O vacancy with added H near the interface of orthorhombic Hf0.5Zr0.5O2(100) on amorphous SiO2, 1.8 Å deep in the o-phase Hf0.5Zr0.5O2, relative to interface 2 | DFT (r2SCAN) (remark: one site in one model; not checked against measurements) | binding energy (positive if bound) relative to interstitial H 6.2 Å into the orthorhombic Hf0.5Zr0.5O2 (Fermi level at the CBM of orthorhombic Hf0.5Zr0.5O2) 0.09 eV